First-principles data

| compound | theory | remark | net spin moment [μB per atom] |
|---|---|---|---|
| perovskite YCrO3 | PBEsol | not the ground state | 0.60 |